DFT results

Task: estimate the GGA-PBE result for Heusler AuCuZn2 (Fm-3m) (-2% uniaxial strain along [111]).
Answer: density of states within about 0.2 eV of the Fermi energy 0.242 states/eV per atom and average vF 13.67 10⁵ m/s